HfMnCu3Zn [R3m, #160] was studied in vdW-DF2 (remark: not the ground state; doubtful: the cell and its end members may not have kept one structure), where its energy of mixing from HfCu4Zn and HfMn4Zn in the F-43m structure equals 98.06 meV/atom.